First-principles data

## tetragonal AgGa2Pd2 [P4/mbm, No. 127]
r2SCAN meta-GGA results
absorption cross section per particle volume (C_abs/V) for a small sphere immersed in water, 400 to 700 nm: 18 μm²/μm³
absorption cross section per particle volume (C_abs/V) for a small sphere immersed in water, 700 to 1350 nm: 8.0 μm²/μm³